DFT results

According to DFT-r2SCAN, an O atom (bonded to 3 In; 3.61 Å from the defect) at interstitial H (charge -1; as a hydroxyl; nearest metals In at 2.7 Å, In at 2.8 Å, In at 2.9 Å, In at 3.0 Å and In at 3.1 Å) in amorphous-phase In2O3 (remark: not checked against measurements; a learned potential made the glass; it may ionize in a larger cell; metals trap two of the electrons, and in HSE06 such forms are almost never as stable as charge +1; without the cell's charged background, about 0.2 eV higher per unit of positive charge; with the core hole its sign may differ) has an initial-state O 1s binding-energy shift (relative to its element's mean in the defect-free film) of -0.29 eV and an initial-state O 1s binding-energy shift (relative to the same atom without the defect) of -0.01 eV.

At the DFT-r2SCAN level, an O atom (bonded to 1 In and 2 Zn; 2.84 Å from the defect) at interstitial H (charge -1; as H on metal; nearest metals Zn at 1.7 Å, In at 1.9 Å, In at 3.4 Å, Zn at 3.5 Å and Ga at 3.5 Å) in amorphous InGaZnO4 of low density (4.75 g/cm³) (remark: not checked against measurements; a learned potential made the glass; usually not the lowest form at this charge; includes a lasting rearrangement of the glass; without the cell's charged background, about 0.2 eV higher per unit of positive charge; with the core hole its sign may differ) shows an initial-state O 1s binding-energy shift (relative to its element's mean in the defect-free film) of -0.70 eV and an initial-state O 1s binding-energy shift (relative to the same atom without the defect) of -0.08 eV.

According to DFT-r2SCAN, an O atom (bonded to 1 In and 3 Zn; to 2 In and 2 Zn without the defect; 3.39 Å from the defect) at interstitial H (charge -1; as a hydroxyl; nearest metals Zn at 2.4 Å, Zn at 2.5 Å, In at 2.5 Å, In at 2.9 Å and In at 3.3 Å) in a-InGaZnO (In:Ga:Zn = 5:1:3) (remark: not checked against measurements; a learned potential made the glass; it may ionize in a larger cell; metals trap two of the electrons, and in HSE06 such forms are almost never as stable as charge +1; includes a lasting rearrangement of the glass; without the cell's charged background, about 0.2 eV higher per unit of positive charge; with the core hole its sign may differ) has an initial-state O 1s binding-energy shift (relative to its element's mean in the defect-free film) of 0.02 eV and an initial-state O 1s binding-energy shift (relative to the same atom without the defect) of -0.04 eV.

According to DFT-r2SCAN, an O atom (bonded to 4 In; 3.13 Å from the defect) at an O vacancy (charge 0; the missing O was bonded to 4 In; nearest metals In at 1.9 Å, In at 2.1 Å, In at 2.3 Å, In at 2.3 Å and In at 3.4 Å) in a-InGaZnO (In:Ga:Zn = 10:1:1) (remark: not checked against measurements; a learned potential made the glass; with the core hole its sign may differ) has an initial-state O 1s binding-energy shift (relative to its element's mean in the defect-free film) of 0.46 eV and an initial-state O 1s binding-energy shift (relative to the same atom without the defect) of 0.07 eV.

According to DFT-r2SCAN, an O atom (neighbours Ga at 1.88 Å (which has 4 O), Ga at 1.94 Å (5 O), In at 2.12 Å (5 O); 2.93 Å from the defect) at an O vacancy (charge 0; the missing O was bonded to 3 In and 1 Ga; nearest metals Ga at 1.6 Å, In at 1.9 Å, In at 2.4 Å, In at 2.5 Å and In at 3.7 Å) in amorphous InGaO_x (In/Ga = 3/1) (remark: not checked against measurements; a learned potential made the glass; with the core hole its sign may differ) has an initial-state O 1s binding-energy shift (relative to its element's mean in the defect-free film) of 0.19 eV and an initial-state O 1s binding-energy shift (relative to the same atom without the defect) of 0.32 eV.

According to DFT-r2SCAN, an O atom (bonded to 1 Ga and 3 Zn; 2.97 Å from the defect) at an O vacancy (charge 0; the missing O was bonded to 2 In and 2 Zn; nearest metals Zn at 1.6 Å, Zn at 1.7 Å, In at 1.9 Å, In at 2.6 Å and Ga at 3.4 Å) in a-InGaZnO (In:Ga:Zn = 2:1:2) (remark: not checked against measurements; a learned potential made the glass; with the core hole its sign may differ) has an initial-state O 1s binding-energy shift (relative to its element's mean in the defect-free film) of 0.44 eV and an initial-state O 1s binding-energy shift (relative to the same atom without the defect) of -0.15 eV.

According to DFT-r2SCAN, an O atom (bonded to 1 In and 3 Zn; 3.25 Å from the defect) at an O vacancy holding one H (charge +1; as H on metal; the missing O was bonded to 4 Zn; nearest metals Zn at 2.0 Å, Zn at 2.1 Å, Zn at 2.2 Å, Zn at 2.6 Å and Zn at 3.6 Å) in amorphous In-Zn oxide (In:Zn = 1:5) (remark: not checked against measurements; a learned potential made the glass; includes a lasting rearrangement of the glass; without the cell's charged background, about 0.2 eV higher per unit of positive charge; with the core hole its sign may differ) has an initial-state O 1s binding-energy shift (relative to its element's mean in the defect-free film) of 0.32 eV and an initial-state O 1s binding-energy shift (relative to the same atom without the defect) of -0.02 eV.

According to DFT-r2SCAN, an O atom (bonded to 2 In and 1 Ga; 2.97 Å from the defect) at interstitial H (charge +1; as a hydroxyl; nearest metals Ga at 2.4 Å, Ga at 2.5 Å, Ga at 2.5 Å, Ga at 2.7 Å and In at 3.2 Å) in a-InGaZnO (In:Ga:Zn = 1:3:2) (remark: not checked against measurements; a learned potential made the glass; without the cell's charged background, about 0.2 eV higher per unit of positive charge; with the core hole its sign may differ) has an initial-state O 1s binding-energy shift (relative to its element's mean in the defect-free film) of -0.45 eV and an initial-state O 1s binding-energy shift (relative to the same atom without the defect) of 0.05 eV.

According to DFT-r2SCAN, an O atom (bonded to 2 In and 2 Ga; 3.24 Å from the defect) at interstitial H (charge -1; as a hydroxyl; nearest metals In at 2.8 Å, In at 2.8 Å, In at 2.9 Å, In at 3.0 Å and In at 3.1 Å) in a-InGaZnO (In:Ga:Zn = 2:1:1) (remark: not checked against measurements; a learned potential made the glass; it may ionize in a larger cell; metals trap two of the electrons, and in HSE06 such forms are almost never as stable as charge +1; includes a lasting rearrangement of the glass; without the cell's charged background, about 0.2 eV higher per unit of positive charge; with the core hole its sign may differ) has an initial-state O 1s binding-energy shift (relative to its element's mean in the defect-free film) of -0.17 eV and an initial-state O 1s binding-energy shift (relative to the same atom without the defect) of -0.46 eV.